| compound | space group | system | theory | remark | surface energy γ [J m-2] |
|---|---|---|---|---|---|
| trigonal Zr30BeIn4CBi18(10-11) surface | #157 | - | DFT-r2SCAN | - | 1.2 |
| c-boron phosphide(100) surface | - | - | DFT-r2SCAN | may be polar | 2.4 |
| orthorhombic Zn2OH(OH) | #31 | (110) surface plane | DFT-r2SCAN | - | 0.8 |
| hexagonal Ti4C3Sb2(0001) surface | #194 | - | r²SCAN+rVV10 | - | 0.2 |
| monoclinic ScMoGaGe3(10-1) surface | #5 | - | DFT-r2SCAN | - | 1.3 |
| Li6Cu4Be5Sn4SiS20 | I-4 | (101) surface | DFT-r2SCAN | may be polar | 0.7 |
| Lu2Mg2Si2Te | R-3m | (0001) surface | r²SCAN+rVV10 | - | 1.0 |
| Heusler Ni2MnSn(110) surface | #225 | - | DFT-r2SCAN | - | 1.3 |
| monoclinic Ga5Al3GeO14(20-1) surface | #12 | - | DFT-r2SCAN | perhaps lowered by a distortion | 1.2 |
| trigonal Nb4C3Bi2(0001) surface | #164 | - | r²SCAN+rVV10 | - | 0.2 |
| Hf3Cu4Sn4 | P-43m | (100) surface | DFT-r2SCAN | - | 1.4 |
| monoclinic K3BiO(21-1) surface | #11 | - | r²SCAN+rVV10 | - | 0.3 |